DFT results

methylated amorphous SiO2 (a model of SiOCH), with 2.8 Si-CH3 and 1.4 OH per nm², benzenethiol adsorbed, 1.45 nm² cell, gas at 10 Pa by transition-state theory on rev-vdW-DF2//r2SCAN+rVV10 (remark: not checked against measurements; one patch of a glass that a learned potential made; the slab may have a lower form) -> log10 of the equilibrium site occupancy (fraction of sites) by the intact molecule at 250 °C, neglecting reactions -6.3